DFT results

melt-quenched amorphous InGaZnO<sub>4</sub> (quench rate 3 K/ps), In atom (bonded to 5 O; 2.27 Å from the defect) at an O vacancy (charge +2; the missing O was bonded to 1 In, 1 Ga and 1 Zn; nearest metals Ga at 2.2 Å, In at 2.3 Å, Zn at 2.3 Å, Zn at 2.7 Å and Zn at 3.2 Å); r2SCAN meta-GGA (remark: such values missed their lab check, which had only other elements; a learned potential made the glass); quadrupole coupling C_Q of ¹¹⁵In 236 MHz; field-gradient asymmetry η 0.61